DFT results

Y4GeSi3 (Pmm2), (001) surface, ending in Y over Si and Ge and, on the other side, ending in Y over Si, Si, Y, Y and Ge; r²SCAN; surface energy averaged over both terminations: 1.10 J/m^2; average isotropic surface stress (positive = tensile): 1.3 N/m